DFT results

gaseous InMe2(NMe2), name: (dimethylamido)dimethylindium
functional: ωB97M-V//ωB97X-D3(BJ)
remark: not checked against measurements
VIE: 7.46 eV
adiabatic ionisation energy: 6.95 eV
electron affinity (adiabatic): 0.29 eV
VDE of the anion: 1.08 eV

gaseous SF5, name: sulfur pentafluoride
functional: PBE0-D3(BJ)//ωB97X-D3(BJ)
remark: not checked against measurements
VIE: 11.65 eV
electron affinity at the fixed neutral geometry: 2.26 eV
VDE of the anion: 5.09 eV

gaseous HfEt, name: ethylhafnium
functional: r2SCAN-D4//ωB97X-D3(BJ)
remark: not checked against measurements
VIE: 6.19 eV
IE_ad (rearranged cation structure): 6.12 eV

gaseous AlCl3(NCMe), name: (acetonitrile)trichloroaluminium
functional: B2GP-PLYP-D3(BJ)//ωB97X-D3(BJ)
remark: not checked against measurements
VIE: 10.47 eV
adiabatic ionisation energy: 9.88 eV
electron affinity at the fixed neutral geometry: 0.13 eV
electron affinity (adiabatic): 1.18 eV
VDE of the anion: 2.79 eV

gaseous YH2, name: yttrium dihydride
functional: CCSD(T)//ωB97X-D3(BJ)
remark: not checked against measurements
VIE: 6.24 eV
adiabatic ionisation energy: 6.20 eV

gaseous GaCl2(OCH2CF3), name: dichloro(2,2,2-trifluoroethoxo)gallium
functional: r2SCAN-D4//ωB97X-D3(BJ)
remark: not checked against measurements
VIE: 10.60 eV
adiabatic ionisation energy: 10.08 eV
electron affinity (adiabatic): 1.96 eV
VDE of the anion: 3.62 eV

gaseous PbI3, name: lead triiodide
functional: B2GP-PLYP-D3(BJ)//ωB97X-D3(BJ)
remark: not checked against measurements
VIE: 8.37 eV
IE_ad (rearranged cation structure): 7.72 eV
electron affinity (adiabatic): 4.26 eV

gaseous WF2Cl, name: chlorodifluorotungsten
functional: B2GP-PLYP-D3(BJ)//ωB97X-D3(BJ)
remark: not checked against measurements
VIE: 8.73 eV
electron affinity at the fixed neutral geometry: 1.31 eV
electron affinity (adiabatic): 1.35 eV
VDE of the anion: 1.44 eV

gaseous Sb(OMe)2, name: dimethoxoantimony
functional: CCSD(T)//ωB97X-D3(BJ)
remark: not checked against measurements
VIE: 7.55 eV
adiabatic ionisation energy: 6.95 eV
electron affinity at the fixed neutral geometry: 0.95 eV
electron affinity (adiabatic): 1.22 eV
VDE of the anion: 1.33 eV

gaseous BCl2(OiPr), name: dichloro(isopropoxy)borane
functional: CCSD(T)//ωB97X-D3(BJ)
remark: not checked against measurements
VIE: 11.35 eV
adiabatic ionisation energy: 10.54 eV

gaseous As(SiH3), name: (silyl)arsenic
functional: r2SCAN-D4//ωB97X-D3(BJ)
remark: not checked against measurements
VIE: 9.26 eV
IE_ad (rearranged cation structure): 8.31 eV
electron affinity at the fixed neutral geometry: 1.45 eV
electron affinity (adiabatic): 1.60 eV
VDE of the anion: 1.68 eV

gaseous SiF(OH)2, name: fluorodihydroxosilicon
functional: ωB97M-V//ωB97X-D3(BJ)
remark: not checked against measurements
VIE: 8.82 eV
adiabatic ionisation energy: 7.32 eV
electron affinity at the fixed neutral geometry: 1.02 eV
electron affinity (adiabatic): 1.78 eV
VDE of the anion: 2.67 eV

gaseous BMe(OH), name: hydroxo(methyl)boron
functional: B2GP-PLYP-D3(BJ)//ωB97X-D3(BJ)
remark: not checked against measurements
VIE: 7.70 eV
adiabatic ionisation energy: 6.14 eV
electron affinity (adiabatic): 0.06 eV
VDE of the anion: 0.30 eV

gaseous Sn(OH)2, name: dihydroxotin
functional: PBE0-D3(BJ)//ωB97X-D3(BJ)
remark: not checked against measurements
VIE: 9.73 eV
adiabatic ionisation energy: 9.33 eV
electron affinity at the fixed neutral geometry: 0.35 eV
electron affinity (adiabatic): 0.57 eV
VDE of the anion: 0.87 eV

gaseous TaOCl3, name: trichlorooxotantalum
functional: r2SCAN-D4//ωB97X-D3(BJ)
remark: not checked against measurements
VIE: 11.33 eV
adiabatic ionisation energy: 11.12 eV
electron affinity at the fixed neutral geometry: 1.10 eV
electron affinity (adiabatic): 1.45 eV
VDE of the anion: 2.05 eV

gaseous SnF4(SMe2), name: (dimethyl sulfide)tetrafluorotin
functional: r2SCAN-D4//ωB97X-D3(BJ)
remark: not checked against measurements
VIE: 10.51 eV
AIE (cation is a loosely bound fragment complex): 9.19 eV
electron affinity at the fixed neutral geometry: 0.47 eV
electron affinity (adiabatic): 1.81 eV
VDE of the anion: 2.97 eV

gaseous Ir(PF3), name: (trifluorophosphine)iridium
functional: ωB97M-V//ωB97X-D3(BJ)
remark: not checked against measurements
VIE: 8.48 eV
adiabatic ionisation energy: 8.20 eV

gaseous ReF6, name: rhenium hexafluoride
functional: B2GP-PLYP-D3(BJ)//ωB97X-D3(BJ)
remark: not checked against measurements
VIE: 10.95 eV
adiabatic ionisation energy: 10.85 eV
electron affinity at the fixed neutral geometry: 3.89 eV
electron affinity (adiabatic): 4.29 eV
VDE of the anion: 4.73 eV

gaseous MgCp(SH), name: (cyclopentadienyl)(sulfanyl)magnesium
functional: r2SCAN-D4//ωB97X-D3(BJ)
remark: not checked against measurements
VIE: 8.36 eV
adiabatic ionisation energy: 8.30 eV
electron affinity (adiabatic): 0.37 eV
VDE of the anion: 1.05 eV

gaseous WOBr, name: bromooxotungsten
functional: CCSD(T)//ωB97X-D3(BJ)
remark: not checked against measurements
VIE: 8.91 eV
adiabatic ionisation energy: 8.40 eV
electron affinity at the fixed neutral geometry: 1.80 eV

gaseous SnH3(NEt2), name: (diethylamido)trihydridotin
functional: r2SCAN-D4//ωB97X-D3(BJ)
remark: not checked against measurements
VIE: 7.61 eV
adiabatic ionisation energy: 7.06 eV

gaseous ZrCl3(acac), name: (acetylacetonato)trichlorozirconium
functional: B2GP-PLYP-D3(BJ)//ωB97X-D3(BJ)
remark: not checked against measurements
VIE: 9.74 eV
adiabatic ionisation energy: 9.15 eV
electron affinity at the fixed neutral geometry: 1.12 eV
electron affinity (adiabatic): 1.66 eV
VDE of the anion: 2.14 eV

gaseous RuCl(NH2), name: amidochlororuthenium
functional: B2GP-PLYP-D3(BJ)//ωB97X-D3(BJ)
remark: not checked against measurements
VIE: 8.93 eV
adiabatic ionisation energy: 8.54 eV
electron affinity at the fixed neutral geometry: 1.85 eV
electron affinity (adiabatic): 1.92 eV

gaseous P(vinyl)2, name: divinylphosphorus
functional: r2SCAN-D4//ωB97X-D3(BJ)
remark: not checked against measurements
VIE: 7.62 eV
adiabatic ionisation energy: 7.59 eV
electron affinity at the fixed neutral geometry: 1.18 eV
electron affinity (adiabatic): 1.32 eV
VDE of the anion: 1.34 eV